* reaction MoF2Cl3(g) → MoFCl3(g) + F(g): CCSD(T)//ωB97X-D3(BJ) (remark: not checked against measurements; some of this molecule's thresholds have a large triples correction) bond dissociation energy at 0 K 3.53 eV
* reaction ZrOI2(g) → ZrI2(g) + O(g): r2SCAN-D4//ωB97X-D3(BJ) (remark: not checked against measurements) bond dissociation energy at 0 K 7.61 eV
* the gas-phase dissociation CH3I → CH3 + I: CCSD(T)//ωB97X-D3(BJ) (remark: not checked against measurements) bond dissociation energy at 0 K 2.31 eV
* B–SH bond cleavage in gas-phase B(SH): PBE0-D3(BJ)//ωB97X-D3(BJ) (remark: not checked against measurements) bond dissociation energy at 0 K 4.11 eV
* Zn–NiPr2 bond cleavage in gas-phase Zn(NiPr2): ωB97M-V//ωB97X-D3(BJ) (remark: not checked against measurements) bond dissociation energy at 0 K 0.44 eV
* gas-phase dissociation TiCp2Cl2 → TiCpCl2 + Cp: B2GP-PLYP-D3(BJ)//ωB97X-D3(BJ) (remark: not checked against measurements) bond dissociation energy at 0 K 2.86 eV
* gas-phase dissociation Si(tBu)F3 → SiF3 + tBu: r2SCAN-D4//ωB97X-D3(BJ) (remark: not checked against measurements) bond dissociation energy at 0 K 3.53 eV
* the gas-phase dissociation Mg(allyl) → Mg + allyl: r2SCAN-D4//ωB97X-D3(BJ) (remark: not checked against measurements) bond dissociation energy at 0 K 0.77 eV
* the gas-phase dissociation AlCl2(StBu) → AlCl(StBu) + Cl: B2GP-PLYP-D3(BJ)//ωB97X-D3(BJ) (remark: not checked against measurements) bond dissociation energy at 0 K 4.93 eV
* gas-phase dissociation RhCp(CO)(py) → RhCp(CO) + pyridine, py: pyridine: PBE0-D3(BJ)//ωB97X-D3(BJ) (remark: not checked against measurements; a ground state's spin is unsure) bond dissociation energy at 0 K 1.51 eV
* the gas-phase dissociation SnH2Et2 → SnH2Et + C2H5: B2GP-PLYP-D3(BJ)//ωB97X-D3(BJ) (remark: not checked against measurements) bond dissociation energy at 0 K 2.71 eV
* reaction SnFI3(g) → SnI3(g) + F(g): B2GP-PLYP-D3(BJ)//ωB97X-D3(BJ) (remark: not checked against measurements) bond dissociation energy at 0 K 4.38 eV
* the gas-phase dissociation CH2(SiH3)2 → SiH3CH2SiH2 + H, parent molecule: 1,3-disilapropane: PBE0-D3(BJ)//ωB97X-D3(BJ) (remark: not checked against measurements) bond dissociation energy at 0 K 3.69 eV
* gas-phase dissociation MoCl2(NMe2) → MoCl(NMe2) + Cl: CCSD(T)//ωB97X-D3(BJ) (remark: not checked against measurements) bond dissociation energy at 0 K 4.27 eV
* dissociation of gaseous Si(OH)4 into Si(OH)3 and OH: B2GP-PLYP-D3(BJ)//ωB97X-D3(BJ) (remark: not checked against measurements) bond dissociation energy at 0 K 5.82 eV
* reaction BH2(NH2)(g) → BH(NH2)(g) + H(g): r2SCAN-D4//ωB97X-D3(BJ) (remark: not checked against measurements) bond dissociation energy at 0 K 4.29 eV